Simulation summary

r²SCAN predicts that a single titanium impurity atom in β-divanadium nitride has a solution energy of Ti on the V site of -1.13 eV, a heat of solution of titanium on the vanadium sublattice at the solubility limit of 0.20 eV, a volume change per Ti atom substituting for V of 2.3 Å³ and a Ti–vacancy binding energy for Ti on the V site of -0.04 eV.